DFT results

| crystal | space group | case | method | remark | E<sub>f</sub> [eV] |
|---|---|---|---|---|---|
| monoclinic AuCu<sub>3</sub>Al<sub>2</sub> | C2/c | neutral antisite Al on the Cu sublattice (next to 6 Al, 2 Au and 4 Cu), 48-atom cell, chemical potentials of the pure elements | PBEsol | - | 0.43 |
| cubic K<sub>4</sub>MnCl<sub>6</sub> | Im-3m | neutral Mn vacancy, 44-atom cell, chemical potentials of the pure elements | r2SCAN | - | 4.91 |
| monoclinic GaB<sub>3</sub>N<sub>2</sub>P<sub>2</sub> | Cm | neutral antisite Ga on the P sublattice (next to 3 B), 32-atom cell, chemical potentials of the pure elements | PET-OMat-S (machine-learned potential) | doubtful: it includes the strain energy of another functional's geometry | 1.85 |
| PuIr2 | Fd-3m | neutral Pu vacancy, 24-atom cell, Pu-rich | PET-OMat-S (machine-learned potential) | - | 3.67 |
| trigonal MgSb<sub>4</sub>Te<sub>7</sub> | P-3m1 | neutral Mg vacancy, 48-atom cell, chemical potentials of the pure elements | rVV10 | - | 2.05 |
| monoclinic Ga<sub>4</sub>Al<sub>2</sub>P<sub>3</sub>Sb<sub>3</sub> | Pm | neutral Sb vacancy (next to 2 Al and 2 Ga), 24-atom cell, chemical potentials of the pure elements | r2SCAN | - | 3.17 |
| Rb2KNbO4 | I-42m | neutral H interstitial, 32-atom cell, from the pure elements | HSE06 | doubtful: it includes the strain energy of another functional's geometry | 1.63 |
| MgPt6Al | P4/mmm | neutral Pt vacancy (next to 4 Mg and 8 Pt), 32-atom cell, from the pure elements | PET-OMat-S (machine-learned potential) | - | 1.67 |
| tetragonal Sr<sub>2</sub>Zn<sub>3</sub>SnGe<sub>4</sub> | P-4m2 | neutral antisite Zn on the Ge sublattice (site 1 of 3), 30-atom cell, chemical potentials of the pure elements | r2SCAN+rVV10+SOC | doubtful | 0.34 |
| tetragonal Hf<sub>2</sub>VAuC | P4/mmm | neutral antisite Au on the vanadium sublattice, 30-atom cell, chemical potentials of the pure elements | N12 | doubtful: it includes the strain energy of another functional's geometry | 1.14 |
| tetragonal CrNbCN | P4/mmm | neutral interstitial O, 32-atom cell, chemical potentials of the pure elements | PBEsol | - | 1.54 |
| tetragonal Ba<sub>2</sub>Ag<sub>3</sub>Al<sub>4</sub>Sn | P-4m2 | neutral Ba vacancy, 30-atom cell, chemical potentials of the pure elements | r2SCAN | doubtful | 3.25 |